Simulation summary

At the r2SCAN+rVV10 level, KCo2Se2 (space group I4/mmm) shows a formation energy per atom of -0.60 eV/atom.
At the r²SCAN level, UZr3C4 (space group Pm-3m, no. 221) shows a formation energy per atom of -0.79 eV/atom.
According to HSE06+D3, ZrSe2S (space group P21/m) has a formation energy per atom of -1.29 eV/atom.
According to r²SCAN, Na2BaFeH6 (space group F-43m, no. 216) has a formation energy per atom of -0.35 eV/atom.
According to r2SCAN+rVV10, AgScS2 (space group P6_3mc, no. 186) has a formation energy per atom of -1.43 eV/atom.
At the r²SCAN level, LiAgMgS2 (space group P3m1, no. 156) shows a formation energy per atom of -1.09 eV/atom.
At the r²SCAN level, Pd2SbTe (space group P-6m2, no. 187) shows a formation energy per atom of -0.40 eV/atom.
According to r2SCAN+rVV10, RbKF6 (space group I422) has a formation energy per atom of -1.59 eV/atom.
At the r2SCAN+rVV10 level, NbAuAl (space group P63/mmc) shows a formation energy per atom of -0.32 eV/atom.
According to r2SCAN+rVV10, Na2Ti3S6 (space group R-3, no. 148) has a formation energy per atom of -1.61 eV/atom.
At the r²SCAN level, TbTa4C5 (space group R-3m, no. 166) shows a formation energy per atom of -0.66 eV/atom.
According to r²SCAN, LiIO2F2 (space group Pnna, no. 52) has a formation energy per atom of -1.51 eV/atom.
At the r²SCAN level, ScTiMo2C4 (space group R-3m, no. 166) shows a formation energy per atom of -0.48 eV/atom.
At the r²SCAN level, TbCdBiTe (space group P3m1) shows a formation energy per atom of -0.83 eV/atom.
At the r²SCAN level, Mn2RhPd (space group Fm-3m, no. 225) shows a formation energy per atom of -0.46 eV/atom.
According to r2SCAN+D4, TeCl6 (space group R-3, no. 148) has a formation energy per atom of -0.58 eV/atom.